DFT results

We ran rev-vdW-DF2//r2SCAN+rVV10 on aniline adsorbed on bare anatase TiO2(101) (coverage 0.86 per nm², intact) and found that its adsorption energy (negative if bound) is -1.26 eV.
When COS adsorbed on the bare (110) facet of W (coverage 0.88 per nm², intact) is calculated with r2SCAN+rVV10 (remark: this method missed its lab check; at best metastable, as a reacted form is lower in r2SCAN+rVV10), the adsorption energy (negative if bound) is -3.15 eV.
We ran optB88-vdW//rev-vdW-DF2 on Al(CH$_{3}$)$_{2}$F/Mo(111) (remark: the same calculation in rev-vdW-DF2 missed its lab check) and found that its adsorption energy (negative if bound) is -2.91 eV and its formation energy (against Al(s), CH4(g), HF(g) and H2(g)) is -3.24 eV.
We ran r2SCAN+rVV10 on Sn(NMe2)4 adsorbed on Si(100)-(2×1), with one H on each dimer atom (coverage 0.85 per nm², intact) (remark: not checked against measurements; at best metastable, as a reacted form is lower in r2SCAN+rVV10) and found that its adsorption energy (negative if bound) is -0.64 eV.
When acetylacetone (enol) adsorbed on Si0.5Ge0.5(100), with OH on each dimer's Si and H on its Ge, on alternate sides of the row (coverage 0.82 per nm², intact) is calculated with r2SCAN+rVV10 (remark: not checked against measurements; one random arrangement of the alloy; at best metastable, as a reacted form is lower in r2SCAN+rVV10), the adsorption energy (negative if bound) is -0.88 eV.
We ran rev-vdW-DF2//r2SCAN+rVV10 on W(CO)6 adsorbed on β-Si3N4(0001) with 6.0 OH and 6.0 NH per nm² (coverage 0.67 per nm², intact) (remark: not checked against measurements; the surface is metastable, as it has a lower form) and found that its adsorption energy (negative if bound) is -0.50 eV.
When HNMe2 adsorbed on bare In0.5Ga0.5As(110) (coverage 0.69 per nm², intact) is calculated with ωB97M-V//r2SCAN+rVV10 (remark: the same calculation in r2SCAN+rVV10 missed its lab check; the alloy is an ordered stand-in), the adsorption energy (negative if bound) is -1.51 eV.
We ran RPBE//rev-vdW-DF2 on HCN adsorbed on RhSi(011) (MnP type, b < a < c setting) with Si termination (remark: the same calculation in rev-vdW-DF2 missed its lab check) and found that its adsorption energy (negative if bound) is -0.48 eV and its formation energy (against CH4(g), NH3(g) and H2(g)) is 2.72 eV.
We ran vdW-DF2 on Ru(EtCp)2 adsorbed on bare NiSi(010), in the setting Pnma, whose b is the shortest axis (coverage 0.44 per nm², intact) (remark: not checked against measurements; the thin slab distorts; the surface is metastable, as it has a lower form) and found that its adsorption energy (negative if bound) is -0.63 eV.
We ran RPBE//rev-vdW-DF2 on adsorbed Al(CH$_{3}$)$_{3}$ on a NiAl(110) surface terminated by aluminum and nickel and already carrying 2.4 acetylacetonate ligands per square nanometer (1.64 nm² cell, acac: acetylacetonate) (remark: the same calculation in rev-vdW-DF2 missed its lab check on clean surfaces) and found that its adsorption energy (negative if bound) is 1.23 eV.
When clean amorphous InGaZnO$_{4}$ with adsorbed CO (coverage 0.86 per nm², intact) is calculated with r2SCAN+rVV10 (remark: not checked against measurements; one small patch, and a learned potential made the glass; a bond of the surface opens), the adsorption energy (negative if bound) is -1.13 eV.
When MeOH adsorbed on fluorinated monoclinic HfO2(001), with 7.6 bridging F per nm² (coverage 0.95 per nm², intact) is calculated with ωB97M-V//r2SCAN+rVV10 (remark: not checked against measurements; one of several forms of this termination; the surface is metastable, as it has a lower form), the adsorption energy (negative if bound) is -1.55 eV.
We ran ωB97M-V//r2SCAN+rVV10 on adsorbed PH$_{3}$ on clean AlN(10$\bar{1}$0) (coverage 1.08 per nm², intact) (remark: not checked against measurements) and found that its adsorption energy (negative if bound) is -1.08 eV.
When RuCpEt(CO)2 adsorbed on α-cristobalite SiO2(101) with 2.4 OSiMe3 and 2.4 OH per nm² (coverage 0.61 per nm², intact) is calculated with RPBE-D3//r2SCAN+rVV10 (remark: not checked against measurements; one of several forms of this termination), the adsorption energy (negative if bound) is -0.51 eV.
We ran rev-vdW-DF2 on O3 adsorbed on Ru(0001) precovered with 9.8 O per nm² (1.02 nm² cell) (remark: this method missed its lab check on clean surfaces; an adsorbed state may be short-lived; it may split as it lands) and found that its adsorption energy (negative if bound) is -2.65 eV.
When Al(CH3)3 adsorbed on Al-terminated θ-CuAl2(001) precovered with 15.7 Al per nm² (1.46 nm² cell) is calculated with r2SCAN+rVV10//rev-vdW-DF2 (remark: the same calculation in rev-vdW-DF2 missed its lab check on clean surfaces; the surface itself rearranges; an adsorbed state may be short-lived), the adsorption energy (negative if bound) is -1.15 eV and the change in adsorption energy from the clean surface (positive if weaker) is -0.01 eV.